Computed values

crystal & symmetry & case & theory & volume [Å³/atom] \\
\hline
Ca₂FP & No. 59 & under biaxial strain of +1% in the (001) plane & HSE & 21.6 \\
dititanium carbide & No. 164 & - & SevenNet-0 (machine-learned potential) & 13.3 \\
BrCaCl₅MgTl₂ & No. 1 & under 1 GPa & GGA-PBEsol & 25.9 \\
SeSr₄Te₃ & No. 65 & - & r²SCAN & 36.0 \\
Br₆In₂LaNa & No. 146 & - & r²SCAN & 36.8 \\
Br₂Cl₂KRbTl₂ & No. 10 & - & LDA & 32.3 \\
As₄Ca₅Sr₃ & No. 5 & - & r²SCAN & 29.5 \\
Hg₂MgS₃TeZn & No. 8 & - & PET-OMat-S (machine-learned potential) & 26.4 \\